Simulation summary

[PBEsol ΔSCF on r²SCAN+rVV10 geometries] bare (111)-oriented copper surface, surface Cu atom (bonded to H and 9 Cu, and to O of the adsorbate; 0.2 Å above the adsorbate-free surface's top heavy atom) beside the adsorbed product of the step OH* → O* + H* (earlier: OH is adsorbed alone), θ = 1.14 nm⁻² (remark: the product may have lower forms): Cu 2p3/2 core-level binding energy relative to EF (calibrated against one experimental peak) = 932.53 eV, Cu 2p3/2 relative binding energy (substrate line set to zero) = -0.28 eV